Simulation summary

formula	symmetry	theory	result
rhombohedral BaF$_{12}$K$_2$Zn$_3$	R$\bar{3}$m, no. 166	DFT-r2SCAN	first-neighbor distance r(Zn–F) 1.87 Å; first-neighbor distance r(K–F) 2.60 Å; first-neighbor distance r(Ba–F) 2.70 Å
cubic Ce$_3$I$_3$Ir	I4$_1$32, no. 214	r2SCAN+rVV10	first-neighbor distance r(Ce–Ir) 2.86 Å; first-neighbor distance r(Ce–I) 3.28 Å
rhombohedral CaO$_2$Tl$_2$	R$\bar{3}$m, no. 166	r2SCAN+rVV10	first-neighbor distance r(Ca–O) 2.38 Å; first-neighbor distance r(Tl–O) 2.54 Å
orthorhombic B$_4$Co$_6$YZr	Pmmm, no. 47	DFT-r2SCAN	first-neighbor distance r(Co–B) 2.04 Å; first-neighbor distance r(Zr–Co) 2.85 Å; first-neighbor distance r(Y–B) 2.88 Å
rhombohedral In$_5$Sn	R32, no. 155	DFT-r2SCAN	d$_{NN}$(In–In) 3.28 Å; first-neighbor distance r(In–Sn) 3.30 Å
tetragonal PdRh$_4$Zn$_5$	P4/mmm, no. 123	DFT-r2SCAN	first-neighbor distance r(Rh–Zn) 2.57 Å; first-neighbor distance r(Pd–Zn) 2.63 Å
monoclinic Al$_2$Na$_2$S$_6$Zr	C2/m, no. 12	DFT-r2SCAN	first-neighbor distance r(Al–S) 2.43 Å; first-neighbor distance r(Zr–S) 2.57 Å; first-neighbor distance r(Na–S) 2.82 Å
trigonal Cl$_9$Cs$_3$Mn$_2$Tl	P$\bar{3}$m1, no. 164	r2SCAN+U+rVV10	first-neighbor distance r(Mn–Cl) 2.48 Å; first-neighbor distance r(Tl–Cl) 2.79 Å; first-neighbor distance r(Cs–Cl) 3.65 Å
triclinic C$_{26}$H$_{14}$Cl$_2$N$_2$O$_4$	P$\bar{1}$, no. 2	r2SCAN+rVV10	first-neighbor distance r(H–N) 1.06 Å; first-neighbor distance r(C–H) 1.08 Å; d$_{NN}$(C–C) 1.21 Å; first-neighbor distance r(C–O) 1.24 Å; first-neighbor distance r(C–Cl) 1.73 Å
orthorhombic Pd$_4$SiY	Cmmm, no. 65	DFT-r2SCAN	first-neighbor distance r(Pd–Si) 2.51 Å; first-neighbor distance r(Y–Pd) 2.88 Å
triclinic NZnZr$_6$	P$\bar{1}$, no. 2	DFT-r2SCAN	first-neighbor distance r(Zr–N) 2.20 Å; first-neighbor distance r(Zr–Zn) 2.72 Å
tetragonal Cu$_2$PdS$_4$Sn	I$\bar{4}$2m, no. 121	DFT-r2SCAN	first-neighbor distance r(Cu–S) 2.28 Å; first-neighbor distance r(Pd–S) 2.38 Å; first-neighbor distance r(Sn–S) 2.46 Å